{"compound": "Mn2ScSi2", "space_group": "I4/mmm, tetragonal", "method": "TM", "density of states within about 0.2 eV of the Fermi energy [states/eV per atom]": 0.572, "spin polarization near the Fermi level [%]": -0.58, "max. atomic spin moment ms [μB]": 1.938}